Simulation summary

With GGA-PBE, we obtain for F substituting for O (site 3 of 3) in Ta2O5 (space group Pmmn) (5% F) a unit-cell parameter a of 3.891 Å, a b-axis length of 13.23 Å, a length of lattice vector c of 3.883 Å, an average bond length at the dopant site (2 nearest neighbors) of 2.097 Å and a relative change in volume per atom of 0.778 %.
Calculations on a Bi substitutional on Hf in 1T-HfS2 (substituted fraction x = 1/9) with PBE+D3(BJ) yield a unit-cell parameter a of 3.664 Å, a length of lattice vector c of 5.655 Å, an average bond length at the dopant site (6 nearest neighbors) of 2.741 Å and a relative change in volume per atom of 1.200 %.
With rev-vdW-DF2, we obtain for NbMoSe3Te (space group P3m1) (at a (0001) biaxial strain of +0.8%, indices referred to the ordered structure's axes) a unit-cell parameter a of 3.420 Å and a length of lattice vector c of 13.24 Å.
With DFT-LDA, we obtain for a Ti substitutional on Sc in ScNbCo2Sb2 (space group R3m) (substituted fraction x = 1/4) a unit-cell parameter a of 4.155 Å, a length of lattice vector c of 20.33 Å, an average bond length at the dopant site (10 nearest neighbors) of 2.756 Å and a relative change in volume per atom of -1.006 %.
Calculations on Al2NP (space group R3m) with GGA-PBEsol yield a unit-cell parameter a of 3.446 Å, a length of lattice vector c of 17.44 Å, a density ρ of 2.749 g/cm^3, a ⟨d_NN⟩ of 2.027 Å and a smallest interatomic separation of 1.901 Å.
Calculations on GeIn2Te4 (space group R-3m) with r2SCAN+rVV10 yield a unit-cell parameter a of 4.245 Å, a length of lattice vector c of 40.58 Å, a density ρ of 6.392 g/cm^3, a ⟨d_NN⟩ of 2.906 Å and an average layer spacing d_avg of 13.53 Å.
With GGA-PBEsol, we obtain for a Bi substitutional on Si in La3Si2 (space group P4/mbm) (substituted fraction x = 1/12) a unit-cell parameter a of 7.901 Å, a length of lattice vector c of 4.374 Å, an average distance from the dopant site to its nearest neighbor of 2.802 Å and a relative change in volume per atom of 1.959 %.
With GGA-PBEsol, we obtain for hcp Zn a unit-cell parameter a of 2.643 Å, a length of lattice vector c of 4.645 Å, a density ρ of 7.729 g/cm^3, a ⟨d_NN⟩ of 2.643 Å and a mean interatomic distance between zinc and its 12 nearest neighbouring atoms of 2.711 Å. Measurements on it find a = 2.65, c = 4.93 Å (hcp) and a density of 7.14 g/cm³ (distorted hcp, 298 K).